Relaxed structures from a DFT study of these cases:
- Ti on Si's site with added H near the interface of HfO2/SiO2 on Si0.75Ge0.25(001) strained to Si
- Ti on Si's site near the interface of HfO2/SiO2 on Si0.75Ge0.25(001) strained to Si

They can include metastable forms and reference structures, such as a clean host or a free molecule. Learned potentials proposed many of the starting structures, and made any amorphous part.

A periodic cell (Ge22H5Hf33O130Si99Ti, charge -2, net moment 1 μB), relaxed in r2SCAN:
290
Lattice="10.8885 0 0 0 10.8885 0 1.0626 -0.3853 38.1647" pbc="T T T"
O 2.846 2.77 0.07
O 8.317 8.136 0.118
Si 4.049 3.871 0.211
Si 9.478 9.276 0.189
Si 1.599 1.752 0.325
Si 2.003 7.064 0.285
Si 4.081 9.392 0.278
Si 7.207 6.985 0.397
Si 7.506 1.801 0.474
Si 9.15 3.569 0.48
Ge 2.835 0.059 1.535
Si 0.249 8.144 1.485
Si 8.518 0.052 1.626
Si 5.68 2.776 1.583
Si 3.071 5.509 1.629
Ge 5.596 8.183 1.632
Ge 8.308 5.39 1.723
Ge 0.073 2.755 1.764
Si 4.306 1.384 2.923
Si 9.818 6.791 2.948
Ge 1.566 4.212 2.994
Si 1.526 9.519 2.959
Ge 7.031 9.616 2.967
Si 6.917 4.08 3.113
Si 4.339 6.802 3.103
Si 9.772 1.288 3.168
Ge 8.416 8.157 4.34
Si 5.624 0.053 4.36
Ge 2.944 2.736 4.35
Si 8.345 2.707 4.412
Si 0.209 5.511 4.427
Si 2.915 8.196 4.36
Si 5.654 5.454 4.494
Si 0.265 10.836 4.461
Si 4.291 9.558 5.739
Si 1.599 1.361 5.788
Si 6.991 1.363 5.757
Si 4.265 4.102 5.788
Si 9.732 4.093 5.756
Si 7.05 6.807 5.79
Si 1.574 6.852 5.757
Si 9.756 9.511 5.775
Ge 8.374 -0.01 7.142
Si 0.208 2.727 7.122
Ge 5.621 2.711 7.146
Si 5.666 8.186 7.097
Si 2.974 0.036 7.158
Ge 2.911 5.48 7.17
Si 8.418 5.468 7.158
Ge 11.081 8.143 7.184
Si 9.768 1.368 8.519
Si 1.52 4.089 8.528
Ge 7.014 4.12 8.533
Si 4.33 6.864 8.51
Si 7.014 9.477 8.515
Si 4.309 1.345 8.579
Si 9.733 6.783 8.607
Ge 1.583 9.567 8.558
Si 5.731 -0.03 9.876
Si 11.065 0.008 9.939
Ge 8.378 2.684 9.931
Si 2.934 2.782 9.857
Si 5.648 5.521 9.887
Si 8.368 8.167 9.949
Si 11.094 5.428 9.973
Ge 2.978 8.18 9.982
Si 1.599 1.393 11.173
Si 4.259 4.199 11.207
Si 7.028 1.283 11.336
Si 9.689 4.096 11.315
Si 6.998 6.814 11.309
Si 4.407 9.575 11.301
Si 1.56 6.807 11.352
Si 9.708 9.53 11.367
Ge 3.05 0.146 12.578
Ge 11.067 2.645 12.567
H 7.381 2.669 12.703
Si 3 5.522 12.694
Si 11.108 8.186 12.722
Si 8.335 -0.034 12.797
Ti 5.669 2.751 12.751
Ge 8.318 5.45 12.755
Ge 5.691 8.176 12.767
Ge 1.614 4.042 13.887
Si 1.683 9.615 13.904
Si 9.753 1.312 14.081
Si 9.751 6.827 14.117
Si 4.262 6.862 14.203
Si 4.344 1.281 14.316
Si 7.005 4.109 14.337
Ge 7.049 9.519 14.362
Si 0.531 0.172 15.336
Si 2.62 2.463 15.302
Si 10.993 5.204 15.255
Si 8.783 3.002 15.389
Si 3.251 8.692 15.38
Si 5.896 5.8 15.545
Si 5.055 10.294 15.511
Si 8.274 7.864 15.664
O 1.456 1.432 15.823
O 9.962 4.06 15.883
O 7.004 6.911 16.023
H 0.892 5.849 16.331
O 3.036 3.319 16.621
O 8.265 2.184 16.716
O 11.205 10.207 16.732
O 5.104 5.464 16.941
O 2.461 8.584 16.853
H 5.333 10.625 16.939
O 8.97 8.102 17.14
Si 1.295 9.341 17.717
O 6.498 3.562 18.019
Si 7.874 2.718 18.19
Si 2.606 3.364 18.175
O 10.067 5.899 18.155
O 1.084 3.958 18.31
Si 5.329 4.648 18.305
Si 9.816 7.486 18.384
O 11.243 8.245 18.453
O 9.225 3.476 18.723
O 2.72 1.88 18.778
O 3.852 4.196 18.835
Si 10.514 4.49 18.847
O 2.006 10.252 18.853
O 7.413 1.509 19.139
O 5.978 5.541 19.49
Si 2.117 0.733 19.732
O 8.998 7.68 19.799
O 0.613 1.252 20.085
O 6.694 10.023 20.104
Si 7.566 0.494 20.376
O 10.729 4.773 20.413
O 9.172 0.225 20.478
Si 6.4 5.153 21.005
O 2.962 0.553 21.084
Si 10.385 0.999 21.197
O 7.841 4.503 21.291
Si 9.214 7.949 21.389
Hf 6.018 8.765 21.454
O 5.293 4.122 21.623
O 6.391 6.632 21.696
O 10.405 8.901 21.696
O 7.179 1.116 21.802
O 3.274 5.714 21.865
O 10.014 2.385 22.029
Hf 9.741 4.43 22.023
O 4.158 8.193 22.046
O 7.878 8.545 22.207
O 2.846 3.118 22.331
O 9.34 6.556 22.27
O 1.558 7.653 22.311
Si 3.901 4.318 22.39
O 10.943 0.222 22.506
Si 3.022 7.15 22.539
O 5.449 10.211 22.718
Hf 3.169 1.067 23.028
O 11.3 4.76 23.337
Hf 0.697 9.205 23.267
O 2.571 9.922 23.438
Hf 7.591 6.615 23.506
O 5.037 1.94 23.62
Hf 6.635 0.795 23.681
O 1.5 1.774 23.867
O 6.465 4.996 24.001
Hf 10.399 1.502 24.118
O 3.877 4.531 24.056
O 8.854 4.851 24.132
O 8.397 1.989 24.157
O 3.349 7.173 24.214
O 5.881 7.595 24.205
Hf 4.431 9.171 24.251
Hf 1.867 3.728 24.389
O 11.459 7.802 24.805
Hf 10.447 5.997 24.896
O 10.603 10.567 24.905
O 8.727 7.45 24.954
O 3.697 0.351 25.135
O 6.174 10.123 25.059
Hf 7.478 3.582 25.174
Hf 5.035 5.923 25.156
O 10.96 3.04 25.448
O 6.557 1.658 25.686
Hf 4.468 2.262 25.691
O 1.378 5.468 25.652
O 5.58 4.03 26.135
O 2.644 3.008 26.183
Hf 2.142 7.317 26.167
O 3.686 8.79 26.164
O 6.678 6.296 26.494
O 3.756 6.039 26.687
O 8.543 9.785 26.685
O 9.779 5.997 26.775
Hf 6.734 -0.215 26.906
Hf 8.27 7.608 26.93
Hf 10.475 10.393 26.945
O 1.403 0.759 27.009
O 1.248 9.11 27.017
Hf 3.01 10.516 27.01
O 7.974 3.762 27.066
O 9.877 1.427 27.215
Hf 0.895 2.704 27.338
O 4.659 0.891 27.467
O 6.452 8.824 27.715
Hf 6.474 4.923 28.042
O 1.921 6.909 28.235
O 9.951 7.973 28.158
O 7.215 1.139 28.36
O 10.337 3.908 28.38
Hf 8.827 2.492 28.52
O 2.151 3.841 28.532
O 4.84 3.722 28.659
Hf 3.358 5.475 28.658
O 8.001 6.177 28.705
Hf 9.928 5.86 28.882
O 5.203 6.406 29.017
O 2.747 9.728 28.984
O 10.593 10.332 29.046
Hf 0.823 8.518 29.113
Hf 5.526 1.894 29.303
O 0.9 1.865 29.519
O 7.25 3.477 29.549
Hf 5.734 8.341 29.532
O 5.356 10.486 29.809
O 3.679 1.507 30.043
O 11.029 6.954 30.266
O 9.24 1.883 30.428
Hf 2.328 2.982 30.361
O 7.355 8.222 30.513
O 2.9 5.139 30.565
Hf 3.55 10.357 30.65
Hf 10.868 0.495 30.731
O 9.494 4.664 30.908
O 4.359 8.47 31.041
O 0.937 9.366 31.036
O 5.812 2.497 31.377
Hf 7.884 3.238 31.521
O 1.918 0.859 31.767
O 1.023 3.699 31.81
Si 10.539 4.507 32.116
Si 7.683 8.415 32.079
O 3.469 3.379 32.238
O 7.043 4.926 32.223
Hf 11.14 7.874 32.27
O 9.849 0.086 32.427
O 2.358 7.216 32.424
O 9.145 7.864 32.354
O 7.422 9.96 32.463
Hf 2.477 5.186 32.607
Si 4.807 2.598 32.657
O 7.778 1.714 32.786
O 11.197 5.821 32.778
O 6.478 7.594 32.899
O 3.189 9.838 32.865
Si 8.376 0.251 33.063
Si 2.728 0.475 33.143
O 4.239 1.121 33.054
O 4.702 5.947 33.099
Hf 4.027 7.955 33.096
O 9.742 3.583 33.226
Si 6.35 5.942 33.232
O 5.423 3.316 33.993
O 11.178 8.719 34.076
O 1.905 0.779 34.466
O 2.416 5.188 34.577
O 7.169 5.841 34.646
O 8.239 0.062 34.69
Si 9.961 3.432 34.877
O 3.397 7.608 34.97
O 11.489 2.883 35.219
O 8.772 2.502 35.422
O 9.618 4.909 35.427
O 9.243 7.466 35.39
O 3.469 2.544 35.482
Si 5.096 2.798 35.517
Si 10.743 8.135 35.504
Si 1.939 1.96 35.582
Si 8.469 6.059 35.605
Si 2.424 6.444 35.588
Si 7.787 1.233 35.703
O 6.175 1.565 35.665
O 11.804 6.974 35.878
O 5.432 3.795 36.768
O 10.8 9.211 36.756
O 1.849 1.267 37.045
O 2.836 5.866 37.057
O 7.851 5.987 37.107
O 8.116 0.753 37.202
H 5.8 9.576 37.236
H 10.719 3.622 37.332
O 4.032 7.907 37.963

A periodic cell (Ge22H5Hf33O130Si99Ti, charge -2, net moment 1 μB), relaxed in r2SCAN:
290
Lattice="10.8885 0 0 0 10.8885 0 1.0626 -0.3853 38.1647" pbc="T T T"
O 2.824 2.801 0.069
O 8.293 8.174 0.113
Si 4.03 3.9 0.212
Si 9.458 9.31 0.186
Si 1.577 1.786 0.328
Si 1.98 7.1 0.289
Si 4.05 9.433 0.283
Si 7.186 7.022 0.395
Si 7.477 1.847 0.484
Si 9.121 3.614 0.485
Ge 2.808 0.098 1.548
Si 0.224 8.18 1.493
Si 8.493 0.094 1.616
Si 5.652 2.822 1.61
Si 3.056 5.544 1.626
Ge 5.572 8.223 1.626
Ge 8.282 5.434 1.732
Ge 10.936 2.794 1.761
Si 4.27 1.424 2.944
Ge 1.545 4.251 2.986
Si 9.788 6.835 2.961
Si 1.496 9.56 2.971
Ge 7.002 9.666 2.958
Si 6.89 4.143 3.137
Si 4.317 6.842 3.101
Si 9.736 1.33 3.162
Ge 8.383 8.218 4.34
Si 5.597 0.089 4.367
Ge 2.899 2.777 4.369
Si 8.318 2.751 4.416
Si 0.191 5.545 4.422
Si 2.893 8.229 4.36
Si 0.22 -0.008 4.463
Si 5.631 5.529 4.525
Si 4.268 9.584 5.746
Si 1.529 1.404 5.805
Si 6.959 1.408 5.759
Si 4.24 4.144 5.786
Si 9.721 4.129 5.754
Si 1.551 6.886 5.756
Si 7.023 6.914 5.825
Si 9.72 9.557 5.793
Si 2.918 0.054 7.12
Ge 5.595 2.76 7.148
Si 8.422 5.543 7.114
Ge 8.337 0.045 7.16
Si 11.028 2.756 7.182
Ge 2.885 5.516 7.168
Ge 11.057 8.178 7.183
Si 5.647 8.287 7.191
Si 4.228 1.369 8.521
Si 1.496 4.13 8.534
Ge 7.028 4.21 8.463
Si 4.3 6.886 8.527
Si 9.654 1.419 8.604
Si 9.711 6.824 8.608
Ge 1.556 9.596 8.558
Si 6.974 9.651 8.635
Si 2.916 2.795 9.833
Si 11.033 0.038 9.935
Si 5.631 5.508 9.864
Si 8.337 8.211 9.943
Si 5.636 0.199 9.993
Ge 8.184 2.747 9.998
Si 11.081 5.452 9.974
Ge 2.964 8.202 9.985
Si 4.564 3.865 11.15
Si 1.59 1.395 11.163
Si 9.679 4.079 11.282
Si 1.673 6.702 11.349
Si 6.972 6.83 11.281
Si 9.764 9.475 11.347
Si 4.389 9.606 11.303
Si 6.378 1.96 11.475
Ge 3.007 0.125 12.583
Ge 11.053 2.63 12.564
Si 3.19 5.31 12.617
Ge 8.354 5.483 12.68
Si 11.178 8.098 12.713
Si 8.386 -0.107 12.752
Ge 5.693 8.196 12.765
H 6.104 3.218 13.76
Ti 6.973 1.513 13.916
Ge 1.675 3.987 13.856
Si 1.678 9.565 13.904
Si 9.806 1.206 14.079
Si 9.777 6.793 14.11
Si 4.413 1.278 14.161
Si 4.268 6.814 14.158
Si 7.152 4.217 14.327
Ge 7.085 9.486 14.404
Si 11.042 5.154 15.208
Si 2.711 2.406 15.261
Si 8.825 2.937 15.35
Si 0.583 0.126 15.36
Si 3.251 8.635 15.361
Si 5.876 5.787 15.52
Si 5.014 10.297 15.458
Si 8.297 7.813 15.67
O 1.587 1.338 15.797
O 10.027 3.966 15.811
O 7.06 6.805 16.004
H 0.901 5.788 16.317
O 3.09 3.263 16.597
O 8.23 2.15 16.67
O 2.478 8.543 16.847
O 11.234 10.191 16.769
O 5.113 5.41 16.915
H 5.303 10.625 16.887
O 8.986 8.056 17.145
Si 1.324 9.298 17.729
O 6.5 3.519 18.014
Si 2.627 3.312 18.142
O 10.089 5.853 18.139
Si 7.878 2.68 18.165
O 1.102 3.905 18.273
Si 5.333 4.61 18.292
Si 9.842 7.439 18.382
O 11.269 8.197 18.453
O 9.244 3.428 18.663
O 2.733 1.833 18.759
O 3.857 4.158 18.818
Si 10.536 4.439 18.818
O 2.038 10.198 18.874
O 7.438 1.464 19.11
O 5.983 5.51 19.471
Si 2.136 0.696 19.729
O 9.022 7.636 19.795
O 0.628 1.213 20.077
O 6.708 9.995 20.097
Si 7.578 0.467 20.367
O 10.737 4.707 20.388
O 9.184 0.199 20.477
Si 6.41 5.129 20.99
O 2.981 0.539 21.083
Si 10.4 0.973 21.191
O 7.853 4.479 21.268
Si 9.23 7.922 21.382
Hf 6.028 8.743 21.45
O 5.303 4.103 21.615
O 6.401 6.608 21.679
O 10.415 8.881 21.69
O 7.183 1.103 21.784
O 3.286 5.698 21.861
O 10.025 2.362 22.02
Hf 9.752 4.406 22.011
O 4.166 8.178 22.035
O 7.891 8.517 22.195
O 2.853 3.105 22.327
O 9.355 6.53 22.262
O 1.567 7.635 22.307
Si 3.912 4.301 22.386
O 10.955 0.203 22.504
Si 3.032 7.135 22.534
O 5.465 10.192 22.712
Hf 3.174 1.056 23.025
O 11.306 4.743 23.326
Hf 0.707 9.188 23.263
O 2.581 9.906 23.433
Hf 7.6 6.597 23.496
O 5.043 1.927 23.61
Hf 6.642 0.785 23.67
O 1.504 1.763 23.862
O 6.471 4.983 23.996
Hf 10.405 1.489 24.114
O 8.403 1.977 24.147
O 3.886 4.514 24.053
O 8.86 4.834 24.124
O 3.359 7.16 24.208
O 5.89 7.583 24.189
Hf 4.441 9.16 24.246
Hf 1.873 3.716 24.384
O 11.464 7.79 24.8
Hf 10.452 5.983 24.888
O 8.731 7.437 24.943
O 10.609 10.556 24.903
O 3.701 0.345 25.129
O 6.177 10.117 25.054
Hf 7.484 3.571 25.17
Hf 5.042 5.914 25.152
O 10.964 3.03 25.442
O 1.385 5.457 25.642
O 6.563 1.652 25.676
Hf 4.473 2.256 25.683
O 5.587 4.023 26.133
O 2.649 2.999 26.179
Hf 2.147 7.308 26.163
O 3.69 8.782 26.156
O 6.679 6.295 26.488
O 3.761 6.032 26.682
O 8.544 9.78 26.677
O 9.786 5.993 26.767
Hf 6.738 -0.217 26.901
Hf 8.275 7.604 26.921
Hf 10.477 10.386 26.944
O 1.405 0.753 27.007
O 1.254 9.106 27.011
Hf 3.013 10.51 27.003
O 7.979 3.759 27.061
O 9.878 1.422 27.213
Hf 0.899 2.699 27.336
O 4.662 0.889 27.459
O 6.451 8.826 27.712
Hf 6.478 4.922 28.038
O 9.958 7.974 28.145
O 1.923 6.904 28.229
O 7.216 1.139 28.355
O 10.34 3.906 28.375
Hf 8.83 2.49 28.518
O 2.155 3.837 28.527
O 4.843 3.724 28.657
Hf 3.364 5.471 28.657
O 8.007 6.18 28.697
Hf 9.933 5.859 28.876
O 5.207 6.408 29.014
O 2.752 9.726 28.978
O 10.595 10.329 29.044
Hf 0.828 8.518 29.109
Hf 5.527 1.892 29.302
O 0.898 1.865 29.516
O 7.253 3.478 29.545
Hf 5.732 8.346 29.529
O 5.355 10.495 29.809
O 3.677 1.512 30.039
O 11.029 6.96 30.26
O 9.241 1.884 30.427
Hf 2.324 2.985 30.361
O 7.355 8.236 30.51
O 2.894 5.144 30.561
Hf 3.546 10.362 30.647
Hf 10.867 0.496 30.73
O 9.495 4.67 30.9
O 4.357 8.477 31.038
O 0.942 9.371 31.032
O 5.81 2.504 31.375
Hf 7.883 3.244 31.519
O 1.916 0.868 31.765
O 1.02 3.704 31.81
Si 10.536 4.515 32.111
Si 7.682 8.422 32.077
O 3.466 3.387 32.233
O 7.04 4.932 32.22
O 9.144 7.868 32.347
Hf 11.139 7.882 32.268
O 9.848 0.092 32.429
O 2.356 7.224 32.422
O 7.424 9.964 32.473
Hf 2.476 5.194 32.608
Si 4.804 2.609 32.656
O 7.776 1.72 32.782
O 11.196 5.829 32.772
O 6.475 7.599 32.892
O 3.188 9.849 32.862
Si 8.376 0.259 33.07
Si 2.726 0.486 33.143
O 4.236 1.133 33.055
O 4.697 5.956 33.096
Hf 4.025 7.965 33.095
O 9.733 3.597 33.221
Si 6.346 5.948 33.228
O 5.414 3.334 33.99
O 11.171 8.734 34.07
O 1.9 0.793 34.463
O 2.41 5.205 34.578
O 7.162 5.854 34.643
O 8.236 0.082 34.699
Si 9.95 3.451 34.874
O 3.392 7.624 34.966
O 11.477 2.898 35.215
O 8.756 2.526 35.417
O 9.611 4.93 35.42
O 9.233 7.486 35.384
O 3.457 2.564 35.477
Si 5.084 2.816 35.515
Si 10.734 8.155 35.501
Si 1.928 1.976 35.579
Si 8.462 6.078 35.603
Si 2.415 6.464 35.588
Si 7.772 1.258 35.703
O 6.159 1.581 35.654
O 11.795 6.994 35.873
O 5.422 3.811 36.767
O 10.79 9.233 36.75
O 1.835 1.287 37.043
O 2.823 5.895 37.062
O 7.844 6.011 37.105
O 8.085 0.799 37.212
H 5.761 9.625 37.24
H 10.682 3.668 37.333
O 3.998 7.952 37.966

A periodic cell (Ge22H5Hf33O130Si99Ti, charge -2, net moment 1 μB), relaxed in r2SCAN:
290
Lattice="10.8885 0 0 0 10.8885 0 1.0626 -0.3853 38.1647" pbc="T T T"
O 2.839 2.786 0.075
O 8.31 8.151 0.121
Si 4.046 3.883 0.217
Si 9.475 9.288 0.194
Si 1.594 1.766 0.329
Si 2 7.075 0.291
Si 4.075 9.406 0.281
Si 7.202 6.999 0.4
Si 7.503 1.814 0.481
Si 9.146 3.583 0.486
Ge 2.828 0.073 1.539
Si 0.244 8.154 1.491
Si 8.516 0.065 1.634
Si 5.675 2.789 1.59
Si 3.068 5.522 1.637
Ge 5.591 8.199 1.635
Ge 8.303 5.404 1.727
Ge 0.069 2.768 1.77
Si 4.3 1.394 2.928
Ge 1.562 4.224 3.002
Si 9.811 6.804 2.955
Si 1.52 9.533 2.963
Ge 7.025 9.628 2.976
Si 6.911 4.098 3.119
Si 4.335 6.821 3.109
Si 9.768 1.302 3.176
Si 5.612 0.062 4.369
Ge 2.942 2.747 4.358
Si 8.335 2.721 4.417
Si 0.2 5.521 4.433
Si 2.908 8.214 4.368
Ge 8.408 8.168 4.35
Si 0.264 -0.039 4.468
Si 5.649 5.475 4.502
Si 1.601 1.372 5.799
Si 6.974 1.38 5.76
Si 4.261 4.121 5.79
Si 9.718 4.105 5.763
Si 7.043 6.824 5.811
Si 1.563 6.867 5.759
Si 9.749 9.526 5.779
Si 4.282 9.572 5.758
Ge 8.36 0.009 7.14
Si 11.078 2.724 7.12
Si 5.642 8.189 7.124
Si 2.973 0.056 7.185
Ge 5.627 2.747 7.154
Ge 2.903 5.495 7.169
Si 8.408 5.477 7.176
Ge 11.073 8.157 7.187
Si 9.75 1.376 8.524
Si 1.493 4.104 8.505
Si 4.32 6.849 8.54
Si 7.02 9.48 8.52
Si 4.326 1.383 8.585
Ge 7.011 4.135 8.564
Si 9.729 6.797 8.613
Ge 1.577 9.576 8.561
Si 5.769 -0.029 9.896
Si 11.042 0.006 9.925
Si 2.908 2.865 9.863
Si 5.597 5.477 9.928
Ge 8.352 2.666 9.952
Si 11.095 5.438 9.969
Ge 2.973 8.194 9.983
Si 8.357 8.169 9.964
Si 1.547 1.415 11.151
Si 4.345 4.105 11.344
Si 9.693 4.088 11.295
Si 1.575 6.794 11.349
Si 6.96 6.811 11.298
Si 4.407 9.57 11.33
Si 6.986 1.369 11.426
Si 9.689 9.544 11.374
Ti 4.523 1.587 11.485
Ge 2.853 0.034 12.633
Ge 11.072 2.672 12.583
Ge 8.298 5.429 12.699
Si 3.011 5.506 12.683
Si 11.056 8.13 12.69
Si 8.322 -0.011 12.798
Ge 5.697 8.182 12.792
H 6.156 3.175 13.692
Ge 1.625 4.053 13.906
Si 4.381 1.357 14.044
Si 1.584 9.496 13.95
Si 9.776 1.305 14.081
Si 9.714 6.787 14.089
Si 4.237 6.871 14.2
Si 7.071 4.157 14.335
Ge 7.042 9.544 14.378
Si 2.695 2.433 15.228
Si 10.979 5.199 15.246
Si 0.541 0.16 15.348
Si 8.796 2.967 15.393
Si 3.266 8.717 15.388
Si 5.008 10.408 15.385
Si 5.856 5.796 15.519
Si 8.264 7.847 15.643
O 1.56 1.365 15.761
O 9.946 4.054 15.878
O 7.014 6.857 15.978
H 0.85 5.874 16.323
O 3.096 3.249 16.586
O 8.266 2.148 16.712
H 5.24 -0.08 16.806
O 11.214 10.238 16.769
O 5.104 5.44 16.926
O 2.486 8.621 16.867
O 8.967 8.06 17.121
Si 1.302 9.345 17.735
O 6.517 3.553 17.997
Si 2.627 3.321 18.13
Si 7.885 2.699 18.184
O 10.081 5.873 18.158
O 1.103 3.927 18.257
Si 5.336 4.624 18.291
Si 9.823 7.46 18.37
O 11.248 8.223 18.428
O 9.245 3.448 18.704
O 2.723 1.846 18.757
O 3.86 4.16 18.808
Si 10.54 4.456 18.826
O 1.994 10.227 18.902
O 7.412 1.507 19.145
O 5.977 5.52 19.478
Si 2.123 0.727 19.744
O 9.009 7.669 19.786
O 0.627 1.266 20.101
O 6.706 10.017 20.105
Si 7.576 0.488 20.379
O 10.762 4.723 20.395
O 9.185 0.227 20.468
Si 6.41 5.145 20.995
O 2.979 0.561 21.09
Si 10.39 1 21.201
O 7.855 4.5 21.276
Si 9.228 7.943 21.375
Hf 6.028 8.762 21.456
O 5.306 4.117 21.623
O 6.401 6.626 21.682
O 10.418 8.896 21.682
O 7.197 1.105 21.809
O 3.289 5.712 21.864
O 10.014 2.382 22.038
Hf 9.76 4.428 22.009
O 4.166 8.194 22.043
O 7.892 8.536 22.198
O 2.856 3.118 22.335
O 9.354 6.549 22.255
O 1.567 7.648 22.31
Si 3.914 4.316 22.391
O 10.94 0.216 22.51
Si 3.032 7.147 22.538
O 5.46 10.208 22.721
Hf 3.177 1.069 23.034
O 11.309 4.759 23.331
Hf 0.704 9.201 23.263
O 2.577 9.92 23.438
Hf 7.603 6.609 23.496
O 5.047 1.94 23.623
Hf 6.643 0.792 23.687
O 1.504 1.774 23.864
O 6.474 4.996 23.999
Hf 10.404 1.501 24.123
O 3.887 4.531 24.058
O 8.863 4.847 24.125
O 8.403 1.985 24.164
O 3.359 7.173 24.212
O 5.892 7.594 24.194
Hf 4.438 9.17 24.251
Hf 1.875 3.727 24.388
O 11.465 7.8 24.802
Hf 10.455 5.993 24.893
O 8.733 7.446 24.947
O 10.612 10.565 24.908
O 3.704 0.352 25.136
O 6.179 10.121 25.063
Hf 7.487 3.582 25.173
Hf 5.046 5.925 25.155
O 10.968 3.042 25.448
O 1.387 5.467 25.648
O 6.564 1.657 25.69
Hf 4.476 2.263 25.693
O 5.589 4.031 26.134
O 2.652 3.008 26.183
Hf 2.149 7.316 26.166
O 3.693 8.79 26.162
O 6.684 6.299 26.494
O 3.764 6.04 26.686
O 8.549 9.786 26.683
O 9.787 5.998 26.772
Hf 6.741 -0.214 26.91
Hf 8.278 7.609 26.926
Hf 10.482 10.392 26.947
O 1.41 0.76 27.011
O 1.256 9.111 27.017
Hf 3.016 10.515 27.01
O 7.982 3.764 27.065
O 9.883 1.428 27.216
Hf 0.902 2.705 27.339
O 4.664 0.892 27.468
O 6.458 8.826 27.717
Hf 6.481 4.926 28.042
O 1.926 6.909 28.234
O 9.96 7.976 28.153
O 7.222 1.141 28.363
O 10.344 3.91 28.38
Hf 8.834 2.494 28.521
O 2.159 3.841 28.532
O 4.847 3.724 28.658
Hf 3.365 5.476 28.658
O 8.009 6.181 28.703
Hf 9.936 5.863 28.881
O 5.21 6.408 29.018
O 2.755 9.729 28.984
O 10.6 10.333 29.048
Hf 0.83 8.521 29.114
Hf 5.532 1.896 29.306
O 0.905 1.868 29.521
O 7.257 3.48 29.55
Hf 5.739 8.344 29.534
O 5.361 10.49 29.811
O 3.685 1.51 30.045
O 11.033 6.96 30.266
O 9.247 1.886 30.43
Hf 2.333 2.986 30.364
O 7.361 8.227 30.515
O 2.904 5.143 30.565
Hf 10.874 0.498 30.733
Hf 3.554 10.36 30.651
O 9.501 4.668 30.908
O 4.364 8.474 31.043
O 0.946 9.37 31.037
O 5.818 2.502 31.38
Hf 7.89 3.243 31.522
O 1.924 0.864 31.77
O 1.028 3.704 31.813
Si 10.544 4.512 32.117
Si 7.688 8.42 32.081
O 3.475 3.384 32.239
O 7.048 4.93 32.224
Hf 11.146 7.88 32.272
O 9.854 0.09 32.43
O 2.363 7.221 32.426
O 9.151 7.869 32.355
O 7.428 9.964 32.468
Hf 2.483 5.192 32.609
Si 4.812 2.604 32.66
O 7.784 1.719 32.786
O 11.203 5.827 32.778
O 6.483 7.598 32.901
O 3.196 9.844 32.867
Si 8.381 0.256 33.068
Si 2.734 0.481 33.146
O 4.244 1.127 33.058
O 4.706 5.953 33.1
Hf 4.032 7.96 33.099
O 9.745 3.591 33.228
Si 6.354 5.946 33.233
O 5.426 3.324 33.996
O 11.182 8.726 34.078
O 1.91 0.785 34.469
O 2.42 5.196 34.58
O 7.173 5.847 34.647
O 8.242 0.07 34.695
Si 9.964 3.441 34.879
O 3.402 7.615 34.972
O 11.492 2.891 35.22
O 8.774 2.51 35.424
O 9.621 4.917 35.43
O 9.245 7.474 35.391
O 3.472 2.552 35.484
Si 5.099 2.806 35.521
Si 10.746 8.143 35.507
Si 1.942 1.968 35.584
Si 8.472 6.067 35.608
Si 2.427 6.452 35.591
Si 7.79 1.242 35.707
O 6.178 1.574 35.668
O 11.807 6.982 35.881
O 5.433 3.803 36.773
O 10.801 9.219 36.759
O 1.848 1.277 37.048
O 2.837 5.875 37.062
O 7.851 5.999 37.109
O 8.117 0.765 37.208
H 5.791 9.59 37.237
H 10.717 3.632 37.336
O 4.027 7.92 37.969
